Computed values

- Zr<sub>4</sub>AlGe (space group I422): r2SCAN+SOC density of states within about 0.2 eV of the Fermi energy 0.689 states/eV per atom
- YPd (space group Cmcm): WC density of states within about 0.2 eV of the Fermi energy 0.676 states/eV per atom, average band velocity magnitude at E<sub>F</sub> 4.594 10⁵ m/s